DFT results

The reaction [C2H6N]* + Ru(tmm)(CO)3 → [C2H6N]Ru(tmm)(CO)2* + CO (Ru(tmm)(CO)3 = tricarbonyl(trimethylenemethane)ruthenium) at a full inhibitor layer of (dimethylamino)trimethylsilane (bound by SiMe3(NMe2) → SiC3H9* + C2H6N*; 0.8 per nm²) on bare amorphous HfO2 (1.19 nm² cell) was studied in optB88-vdW//r2SCAN+rVV10 (remark: not checked against measurements; one patch of a glass that a learned potential made), where its ΔE, separated reactants → adsorbed products equals 0.31 eV and its reaction energy from the separated reactants to the separated products equals 0.78 eV.

Within r2SCAN+rVV10, the reaction AlHMe2 → C2H6Al* + H* (by C-H scission, on the surface's metal atoms; AlHMe2 = hydridodimethylaluminium) at a full inhibitor layer of butanethiol (bound by BuSH → C4H9S* + ½ H2; 5.6 per nm²) on clean TiN (100) facet (1.78 nm² of surface per supercell) (remark: an unconfirmed saddle; other bonds change too; the inhibitors move aside, over an unknown barrier; the reference layer relaxed to a lower form) is found to have a r‡(C–H) for the reacting atoms of 1.55 angstrom, a r‡(H–Ti) for the reacting atoms of 1.92 angstrom and a r‡(C–Ti) for the reacting atoms of 2.20 angstrom.

The reaction [C2H5S2]* + Ru(tmm)(CO)3 → [C2H5S2]Ru(tmm)(CO)2* + CO (Ru(tmm)(CO)3 = tricarbonyl(trimethylenemethane)ruthenium) at a full inhibitor layer of 1,2-ethanedithiol (bound by ethanedithiol → C2H5S2* + ½ H2; 3.2 per nm²) on bare ruthenium(0001) (1.57 nm² of surface per supercell) was studied in r2SCAN+rVV10 (remark: not checked against measurements), where its reaction energy from the separated reactants to the separated products equals 0.70 eV.

Within transition-state theory on ωB97M-V//r2SCAN+rVV10, the reaction O-H* + Ru(acac)2(CO)2 → O-Ru(acac)(CO)2* + Hacac (Ru(acac)2(CO)2 = bis(acetylacetonato)dicarbonylruthenium) at a full inhibitor layer of bis(dimethylamino)dimethylsilane (bound by SiMe2(NMe2)2 + H* → SiC4H12N* + C2H7N; 2.1 per nm²) on amorphous SiO2 with 4.1 OH per nm² (1.45 nm² cell, gas at 10 Pa) (remark: not checked against measurements; from a constrained structure, not a true saddle; one patch of a glass that a learned potential made; the slab has a lower form; the top may be a constrained point on the way into the layer; with estimated vibrations) is found to have an Arrhenius activation energy of the surface reaction starting from the adsorbed state at 250 °C of 1.57 eV, a log10 k_fwd (k_fwd in s⁻¹, adsorbed reactant) at 250 °C of -4.4, a base-10 logarithm of the reverse rate coefficient in s⁻¹ at 250 °C of 7.0 and a log10 of the fraction of impinging molecules that react at 250 °C of -16.1.

The reaction [C4H9S]* + MoCp2H2 → H* + [C4H9S]MoH(C5H5)2 (MoCp2H2 = bis(cyclopentadienyl)dihydridomolybdenum) at a full inhibitor layer of butanethiol (bound by BuSH → C4H9S* + ½ H2; 6.1 per nm²), less one molecule per cell, on bare W(110) (1.48 nm² cell) was studied in optB88-vdW//r2SCAN+rVV10 (remark: not checked against measurements; from a constrained structure, not a true saddle; the reference layer relaxed to a lower form; the top may be a constrained point on the way into the layer), where its E_TS relative to the separated reactants equals 2.79 eV and its ΔE‡ (from the adsorbed state) equals 3.52 eV.

Within transition-state theory on r2SCAN+rVV10, the reaction [C4H9S]* + Ru(dmpd)2 → dmpd* + [C4H9S]Ru(dmpd) (Ru(dmpd)2 = bis(2,4-dimethylpentadienyl)ruthenium) at a full inhibitor layer of butanethiol (bound by BuSH → C4H9S* + ½ H2; 6.1 per nm²), less one molecule per cell, on bare Cu(111) (1.48 nm² cell, gas at 10 Pa) (remark: not checked against measurements; an inhibitor lifts off the surface, over an unknown barrier; from a constrained structure, not a true saddle; the final products' energy is unknown; with estimated vibrations) is found to have a log10 of the net turnover frequency in s⁻¹ at 150 °C, neglecting competing reactions of -50.9, a log10 of the net turnover frequency in s⁻¹ at 250 °C, neglecting competing reactions of -41.3 and a log10 of the net turnover frequency in s⁻¹ at 350 °C, neglecting competing reactions of -34.8.

Within HSE06-D3(BJ)//r2SCAN+rVV10, MoO2Cl2 adsorbed on a full inhibitor layer of ethanol (bound by EtOH + OH* → C2H5O* + H2O; 3.4 per nm²), less one molecule per cell, on amorphous MoO3 with 4.1 OH per nm² (a model of molybdenum's native oxide) (1.46 nm² cell) (remark: not checked against measurements; one patch of a glass that a learned potential made) is found to have a molecular adsorption energy (negative if bound) of -0.72 eV.

H2 adsorbed on amorphous Si3N4 with 4.3 NH2 and 4.3 NH per nm², carrying the product of N-H* + Ru(acac)3 → N-Ru(acac)2* + Hacac (supercell area 2.33 nm², p_gas = 10 Pa) was studied in transition-state theory on HSE06-D3(BJ)//r2SCAN+rVV10 (remark: not checked against measurements; one patch of a glass that a learned potential made; the slab has a lower form), where its log10 of the equilibrium fractional coverage of the molecular (non-dissociated) precursor state at 250 °C, ignoring its reactions equals -7.5.

The reaction Ru(EtCp)(dmpd) → Ru(EtCp)* + dmpd* (Ru(EtCp)(dmpd) = (2,4-dimethylpentadienyl)(ethylcyclopentadienyl)ruthenium) on bare C54-TiSi2(001) (1.57 nm² cell) was studied in r2SCAN+rVV10 (remark: this method missed its lab check on barriers; a higher saddle may lie on the way; the adsorbed molecule has a nearly broken bond; the saddle may be that of another motion; the slab has a lower form), where its ΔE‡ (from the adsorbed state) equals 0.73 eV.